DFT results

HSE06 hybrid DFT predicts that AgNi (Pm-3m) (remark: without LO-TO splitting) has a highest phonon wavenumber at q = 0 (without LO–TO splitting) of 217 cm⁻¹.
SevenNet-l3i5+D3(BJ) (machine-learned potential) gives HfPtO4 (I41md) (on the lattice of GePtO4) (remark: without LO-TO splitting) a highest phonon wavenumber at q = 0 (without LO–TO splitting) of 955 cm⁻¹.
DFT (PBEsol) predicts that MgCaZn3O5 (Imm2) (remark: without LO-TO splitting) has a highest phonon wavenumber at q = 0 (without LO–TO splitting) of 577 cm⁻¹.
MACE-MPA-0 (machine-learned potential) predicts that Sc2Ti4O11 (C2/m) (remark: without LO-TO splitting) has a highest phonon wavenumber at q = 0 (without LO–TO splitting) of 932 cm⁻¹.